Calculations on K₃Cu₃Nb₂Se₈ (space group C2/c) with r²SCAN+rVV10 yield a cell volume per atom of 26.8 A^3/atom.
With DFT-r2SCAN, we obtain for Mo₁₂PtGe₃ (space group Pmmm) a cell volume per atom of 15.2 A^3/atom.
Calculations on WNiRhPt (space group I-4m2) with DFT-r2SCAN yield a cell volume per atom of 13.7 A^3/atom.
With r²SCAN+rVV10, we obtain for Ba₅H₄S₂ (space group R-3m) a cell volume per atom of 28.1 A^3/atom.
With r²SCAN+U, we obtain for NaUO2(CO3) (space group Pmn21) a cell volume per atom of 14.4 A^3/atom.
With DFT-r2SCAN, we obtain for Hf₂ON₂ (space group P2/c) a cell volume per atom of 12.5 A^3/atom.
Calculations on Zr₆PtBi (space group Pm-3) with DFT-r2SCAN yield a cell volume per atom of 21.5 A^3/atom.
Calculations on La₄Ni₃Si (space group Pmm2) with DFT-r2SCAN yield a cell volume per atom of 23.3 A^3/atom.
With DFT-r2SCAN, we obtain for Y₃RuPt₂In₂Sn (space group Amm2) a cell volume per atom of 21.4 A^3/atom.
Calculations on CsNa2TaO4 (space group I-42m) with DFT-r2SCAN yield a cell volume per atom of 17.9 A^3/atom.
With DFT-r2SCAN, we obtain for NaSrTlSn (space group F-43m) a cell volume per atom of 30.3 A^3/atom.
With r²SCAN+rVV10, we obtain for Rb₃DyHo₂S₆ (space group C2/m) a cell volume per atom of 26.6 A^3/atom.